Simulation summary

When Ta-site Mo in amorphous Ta4N (average over sites) is calculated with RPBE on r2SCAN geometries (remark: not checked against measurements; a learned potential made the glass; sites were chosen for an easy hop of the host's atom), the barrier to hop into a neighbouring Ta vacancy is 1.02 eV.
When vanadium on Mo's site in free-standing monolayer MoS2 (2H) under 4% biaxial tension is calculated with rev-vdW-DF2 (remark: depends on the cell's size; such values missed their lab check), the transition level above valence band (+1/0) is -0.25 eV, the transition level below conduction band (+1/0) is 1.16 eV and the transition level relative to the vacuum level (+1/0) is -6.19 eV.
When Cu on Ti's site in anatase TiO2 (space group I41/amd) (charge -2, spin 1/2, about C2v symmetry, nucleus: Ti with 6 O at 1.86 to 2.01 Å, 3.71 Å from the atom with the most spin, mean of 2 alike) is calculated with HSE06, the net spin on the atom (in its Voronoi cell) is 0.011 electrons, the net s spin on the atom (in its PAW sphere) is 0.001 electrons, the net p spin on the atom (in its PAW sphere) is 0.001 electrons and the net d spin on the atom (in its PAW sphere) is 0.012 electrons.
When substitutional N on the O site in alpha-beryllium oxide (in the q = -1 charge state) is calculated with PBEsol, the on-site force constant of N (softest direction) is 28.1 eV/Å², the on-site force constant of N (intermediate direction) is 29.2 eV/Å² and the on-site force constant of N (stiffest direction) is 29.2 eV/Å².
We ran optB88-vdW//rev-vdW-DF2 on cleavage of hydrogen from surface-bound COH, with CO and H both staying adsorbed, on Mo3Si(110) terminated by silicon (remark: not checked against measurements) and found that its reaction energy (each species adsorbed separately) is -1.09 eV.
We ran DLPNO-CCSD(T)/CBS//B3LYP-D4 plus ωB97M-V/SMD solvation on the H3O⁺-assisted cleavage of the Si–N bond of Si(NH2)3-NHSiH3 (a Si3N4 model cluster) by HF in water (associative route in 1 M pre-associated etchant with 3 extra explicit solvent waters) (remark: this method missed its lab check; probably overstates the barrier, as another protonated group would leave first; another path, with a much lower barrier, may be taken instead; ωB97M-V's Si-N barriers are far below those from measured etch rates) and found that its Gibbs energy barrier at 25 °C (largest rise from the reactants or any minimum reached first) is 59.1 kJ/mol and its log10 of the Eyring rate per bond in s⁻¹ (25 °C, 1 mol/L of preassociated etchant) is 2.4.
We ran PBE0-D3(BJ) on r2SCAN+rVV10 geometries on the reaction C=C + H2O → C(OH)-CH of one molecule with one C=C bond in a-C:H with 36 at.% H (modeled as C96H54) (at one 1.35 Å bond picked for a low transition state, with the attacked C bonded to 3 C, and the double bond's other C to 3 C at angles of 109° and 115° to the bond) (remark: not checked against measurements; the glass is a bond-switching model) and found that its energy of the molecule beside the bond before it reacts (relative to the free gas and the empty glass) is -0.16 eV.
When the third activated complex of the reaction in which an aqueous HF2⁻ ion breaks the silicon–germanium bond of the SiGe model compound SiH2(GeH3)-GeH3 (3 further explicit waters, etchant at 1 mol/L, associative path; at this point: Si-F forms and H transfer) is calculated with B3LYP-D4/C-PCM, the Si-Ge distance (bond to the leaving group) is 4.186 Å, the magnitude of the imaginary frequency is 140 cm-1, the Si-F distance (forming bond) is 2.389 Å and the angle between the forming bond and the bond to the leaving group is 100 degrees.
When diffusion of interstitial S in beta-silicon nitride (path: the lowest for long-range travel along one line, charge 0) is calculated with r2SCAN (remark: not checked against measurements), the migration barrier at a hydrostatic volume change of -1.5% is 0.779 eV, the migration barrier at a hydrostatic volume change of +1.5% is 0.850 eV, the migration barrier at -2% biaxial strain in the (001) plane is 0.754 eV, the migration barrier at +2% biaxial strain in the (001) plane is 0.859 eV, the migration barrier at -1% strain under uniaxial stress along [100] in the most favourable orientation is 0.741 eV and the migration barrier at +1% strain under uniaxial stress along [100] in the most favourable orientation is 0.731 eV.
We ran r2SCAN on a Ga atom (with a share of the trapped electrons; neighbours O at 1.89, 1.93 and 1.94 Å; nearest metal Zn at 2.82 Å; 1.9 Å from the defect) at an O vacancy (charge 0; the missing O was bonded to 2 In, 1 Ga and 1 Zn; nearest metals Zn at 1.8 Å, Ga at 1.9 Å, In at 2.6 Å, In at 2.6 Å and Ga at 3.3 Å) in a-InGaZnO4 at a low density of 4.75 g/cm³ (remark: such values missed their lab check; a learned potential made the glass; the sign means little, as η is near 1) and found that its quadrupole coupling C_Q of ⁷¹Ga is 12.3 MHz and its field-gradient asymmetry η is 0.92.
When Zn substituting for Ge at the 90° Shockley partial in germanium (space group Fd-3m) (Burgers vector 1/6⟨112⟩, line along ⟨110⟩, glide plane (111), core structure: glide set, with the double-period reconstruction, one defect per 16.1 Å of line) is calculated with r2SCAN (remark: this method missed its lab check in Si), the binding energy to the dislocation (positive if they attract, Fermi level 0.02 eV above the valence band) is 0.55 eV and the binding energy to the dislocation (positive if they attract, Fermi level 0.24 eV above the valence band) is 0.49 eV.
When N-N bond scission in adsorbed N2 to give 2 N* on Mo(110) precovered by 10.7 F nm⁻² (A = 1.12 nm²) is calculated with harmonic transition-state theory on RPBE//rev-vdW-DF2 (remark: the layer has a lower arrangement that the search missed; the layer rearranges into a higher form than its reference, and a lower one may exist; any barrier to entering the layer is left out), the log10 of the reaction probability per collision from the gas (300 °C, if the layer doesn't block it) is -8.5.